Task: estimate the optB88-vdW//rev-vdW-DF2 result for the reaction Mo(CH2CHCH2)Cp(CO)2* → Mo(cyclo[CCHCHCHCH])(CH2CHCH2)(CO)2* + H* on Mo(111) (remark: this method puts whole depositions too far uphill).
Answer: reaction energy with each species adsorbed separately -1.10 eV